First-principles data

Crystal & Space group & Case & Functional & Directionally averaged hole effective mass (harmonic mean) [m0] \\
\hline
MgCu2SiSSe3 & Cm & ε_biax = +0.8% in the (001) plane & WC & 0.447 \\